vdW-DF-cx gives Li2HfWO6 [R3] a mean atomic volume of 10.8 Å³ per atom.
PBE gives ordered Ge0.625Si0.375 [P3m1] (under biaxial strain of +1.5% in the (0001) plane, other dimensions fixed) an E_strain of 5.638 meV per atom and a half-trace of the in-plane stress tensor (compression negative) of 2.600 GPa.
PBEsol predicts that ZrGeSi2O8 [I-4] ((001) biaxial strain, ε = +0.75%) has a lattice constant a of 4.615 Å, a lattice constant c of 10.65 Å, a volumetric mass density of 5.094 g/cm3, an average nearest-neighbour interatomic distance of 1.728 Å, a minimum first-shell coordination distance d_min of Ge of 1.939 Å and a maximum first-shell Ge–neighbour separation r_max of 1.939 Å.
PBE gives PdAu [R-3m] ((10-10) biaxial strain, ε = -0.5%) a mean atomic volume of 16.7 Å³ per atom.